| Crystal | Space group | Method | Calculated lowest direct band-gap energy E$_{dir}$ [eV] |
|---|---|---|---|
| orthorhombic OsSnS | Pmn2$_{1}$ | PBEsol | 0.915 |